Simulation summary

1. Rb₃Bi₂(PO₄)₃ (C2/c): r²SCAN with spin-orbit coupling relative weight of the Rashba component in the r2SCAN conduction-band-edge spin texture 0.00 %, valley splitting at the valence band maximum (r2SCAN) 0.000 meV